DFT results

compound	symmetry	functional	result
orthorhombic Zr5Si2Sb2	Cmce, #64	DFT (r2SCAN)	bulk modulus 119 GPa
rhombohedral Y8C3OSe4	R-3m, #166	DFT (r2SCAN)	formation energy -1.71 eV per atom
orthorhombic Y3Ni2Ga2	Pbcm, #57	DFT (r2SCAN)	volume 19.9 Å³ per atom
hexagonal ZrAuZn	P6_3/mmc, #194	DFT (r2SCAN)	reflectance (450 nm) 57 %; reflectance (550 nm) 61 %; reflectance (633 nm) 61 %; reflectance (650 nm) 60 %